DFT results

Task: estimate the r2SCAN+rVV10 result for a loss peak (mostly the O-H stretch of OH bonded to Si) in the infrared difference spectrum (after less before, reacting groups only, field normal to the surface, 20 cm-1 line width) of the step O-SiH3* + H2O → O-SiH2(OH)* + H2 (earlier: SiH3(NiPr2) binds at O-H and loses NiPr2 as HNiPr2) on OH-terminated α-cristobalite SiO2(101) with 4.9 single Si-OH groups per nm² (1.6 nm² per periodic cell) (remark: not checked against measurements; the product may have lower forms).
Answer: lost infrared intensity, normalised to one cell and quoted for a single line of matching height 44 km/mol

Q: What does r2SCAN+rVV10 give for a loss peak (mostly the O-H stretch of OH bonded to Si) in the infrared difference spectrum (after less before, reacting groups only, field normal to the surface, 20 cm-1 line width) of the step O-H* + MoO2Cl2 → O-MoO2Cl* + HCl on Si(100)-(2×1), with one OH and one H on each dimer, and every OH on the same side of the row (1.2 nm² cell) (remark: not checked against measurements; this method's intensities are noisy on Si and Ge, and weak ones by twofold or more; the product may have lower forms)?
A: The lost infrared intensity, normalised to one cell and quoted for a single line of matching height is 14 km/mol.